Simulation summary

Within rev-vdW-DF2, BH2 adsorbed on Mo(110) precovered with 7.1 F per nm² (1.12 nm² cell) (remark: this method missed its lab check on clean surfaces; the layer rearranges into a higher form than its reference, and a lower one may exist) is found to have a formation energy relative to BH₃(g) and H₂(g) of -1.99 eV and an adsorption energy penalty vs. the clean surface (positive = weaker binding) of 0.47 eV.
One impact of a neutral 6.8 eV Xe atom on clean (111) surface of platinum (45° off normal, 0 K slab, initial line of flight 1.71 and 0.47 Å from two outermost-layer Pt atoms) was studied in r2SCAN molecular dynamics (remark: one trajectory, not a mean), where its d_max(Xe) below the top atom of the target (negative above it) equals -1.91 Å, its distance of closest approach between the projectile and any Pt atom equals 2.24 Å and its maximum recoil energy Er,max of Pt slab atoms equals 0.92 eV.
Within transition-state theory on optB88-vdW//r2SCAN+rVV10, the reaction HfCp(NMe2)3 → Hf(C5H5)(NMe2)2* + NMe2* (HfCp(NMe2)3 = (cyclopentadienyl)tris(dimethylamido)hafnium) at a full inhibitor layer of acetic acid (bound by AcOH → C2H3O2* + ½ H2; 7.4 per nm²) on bare W(110) (1.48 nm² cell, gas at 10 Pa) (remark: not checked against measurements; from a constrained structure, not a true saddle; the final products' energy is unknown; the inhibitors move aside, over an unknown barrier; with estimated vibrations) is found to have a log₁₀ of the net reaction rate per surface site (s⁻¹) at 150 °C, side reactions ignored of -92.8, a log₁₀ of the net reaction rate per surface site (s⁻¹) at 250 °C, side reactions ignored of -76.4 and a log₁₀ of the net reaction rate per surface site (s⁻¹) at 350 °C, side reactions ignored of -65.2.
Within ωB97M-V//ωB97X-D3(BJ), dissociative electron ionisation of an isolated GeHFCl₂ molecule into GeHCl₂⁺, atomic fluorine and 2 outgoing electrons (remark: not checked against measurements) is found to have a thermochemical threshold Eth(0 K) of 13.41 eV.